DFT results

Calculations on *NH3 → *NH2 + *H over Rh(111) with RPBE//rev-vdW-DF2 (remark: not checked against measurements) yield a reaction energy with each species adsorbed separately of 0.29 eV.